First-principles data

[r2SCAN] K2O3Tc (C2/m, no. 12): maximum on-site magnetic moment = 1.68 μ_B, saturation magnetic polarisation Js = 0.00 T, ferromagnetic stabilization energy relative to the lowest competing magnetic order = -122.4 meV per magnetic atom
[r2SCAN+rVV10] Be4C3Hf (P-3m1, no. 164): formation energy from the elements = -0.2 eV/atom
[r2SCAN] HfSiSe (hafnium silicon selenide) (P4/nmm, no. 129): shear modulus = 44.4 GPa, modulus of elasticity in tension = 103 GPa
[a learned potential, on a structure that the potential relaxed and DFT didn't] C20Sb3O2F5 (P1): volume of the MLFF-optimized structure without DFT optimization = 13.32 A^3/atom, MLFF formation energy E_form of the MLFF-optimised structure without DFT re-optimisation = -0.674 eV/atom, energy relative to competing phases from a machine-learning potential, on a geometry optimized with the potential but not with DFT = 35 meV per atom
[r2SCAN+rVV10] Cd2Mn5Fe2S10 (P1): net spin moment = 0.8 μ_B/atom
[r2SCAN] FO4V2 (C2/c, no. 15): net spin moment = 0.1 μ_B/atom
[r2SCAN] ClHHfO2 (P3m1, no. 156): mass per unit volume = 6.30 g/cm³, energy relative to the most stable decomposition products = 156 meV per atom, cohesive energy Ec = 5.55 eV/atom
[PBE] MgS (magnesium monosulfide) (P4_2/mnm, no. 136): mass per unit volume = 1.94 g/cm³, energy relative to the most stable decomposition products = 29 meV per atom, cohesive energy Ec = 3.69 eV/atom [measured: MgS (Fm-3m): density 2.66 g/cm³ (calculated from X-ray cell), cohesive energy 739 kJ/mol (heats of formation)]
[r2SCAN] CdH6RuY (R3m, no. 160): formation energy from the elements = -0.3 eV/atom
[r2SCAN] RbBa2(N3)5 (P2/c): V/N = 16 A^3/atom
[r2SCAN+rVV10] Ba2NSnSr (Cmcm, no. 63): mass per unit volume = 5.09 g/cm³, cohesive energy Ec = 3.71 eV/atom, density of states at the Fermi level = 0.533 per eV per atom
[HSE06] Na3BO3 (P-62m): calculated min. direct gap = 5.44 eV
[HSE06] PaRb2Se6Ta (P2_1/c, no. 14): calculated min. direct gap = 1.99 eV, calculated electronic band gap Eg with SOC included = 1.86 eV
[PBEsol+U+V (U and V by linear response)] F2MnO5P2 (C2, no. 5): maximum local magnetic moment (PBEsol+U+V) = 4.19 μ_B
[r2SCAN] cubic BaO3V: mass per unit volume = 6.44 g/cm³, cohesive energy Ec = 6.00 eV/atom, density of states at the Fermi level = 0.295 per eV per atom
[r2SCAN] double perovskite strontium nickel molybdate (I4/m, no. 87): mass per unit volume = 5.84 g/cm³, energy relative to the most stable decomposition products = -27 meV per atom
[PBE] Lu3O6Pr (P2_1/m, no. 11): mass per unit volume = 9.17 g/cm³, energy relative to the most stable decomposition products = 44 meV per atom
[r2SCAN+rVV10] AsMn2RbS (I4mm, no. 107): maximum on-site magnetic moment = 3.90 μ_B, saturation magnetic polarisation Js = 0.00 T, ferromagnetic stabilization energy relative to the lowest competing magnetic order = -500 meV per magnetic atom
[PBE] CrCs4PtSe4 (Pmmn, no. 59): mass per unit volume = 5.36 g/cm³, cohesive energy Ec = 3.15 eV/atom
[r2SCAN] ordered Hf0.5Zr0.5O2 (R-3m, no. 166): mass per unit volume = 8.48 g/cm³, cohesive energy Ec = 7.61 eV/atom
[r2SCANh] ordered MgSn0.5Si0.5P2 (I-4, no. 82): V/N = 23 A^3/atom
[PBE] Cs3ZnBr5 (I4/mcm): mass per unit volume = 3.79 g/cm³, energy relative to the most stable decomposition products = 1 meV per atom, cohesive energy Ec = 2.69 eV/atom
[HSE06] AsMg2N3 (Cmc2_1, no. 36): calculated bandgap = 4.2 eV
[r2SCAN] CuMgO4V (Cmcm, no. 63): calculated bandgap = 1.4 eV